Crystal  Space group  Case  Functional  Remark  ΔE vs. the undeformed cell [meV atom⁻¹]
orthorhombic ordered Si<sub>1.5</sub>Ge<sub>0.5</sub>C  Imm2  +0.8% strain applied along the [100] axis  DFT (PBEsol)  doubtful  0.310